tetragonal Fr$_{2}$MnI$_{2}$Cl$_{4}$ (I4/mmm), under biaxial strain of -0.5% in the (001) plane by r2SCAN → lowest optical-branch frequency at the BZ center (negative for an imaginary mode) 31.81 cm⁻¹
tetragonal radium gold indium oxide (Ra$_{2}$AuInO$_{4}$) (P4/mmm), +1.5% (110) biaxial strain, out-of-plane dimension fixed by PET-MAD-S 1.6 (machine-learned potential) → lowest optical-branch frequency at the BZ center (negative for an imaginary mode) 35.51 cm⁻¹